{"formula": "Bi2Te2S/SiH van der Waals heterostructure", "xc": "r²SCAN+rVV10", "E_bind [meV/Å^2]": 8.49, "d_int [Å]": 2.90, "interface dipole energy [eV]": 0.0209}
{"formula": "rhombohedral Ni3S2(01-12) deposited on orthorhombic KCuO2(010), lattice match 3", "xc": "r²SCAN+rVV10 with HSE06 band edges", "remark": "this method failed a lab check: a barrier's change between two metals on one substrate", "Schottky barrier height for electrons [eV]": 0.721, "Schottky barrier height for holes [eV]": 2.22}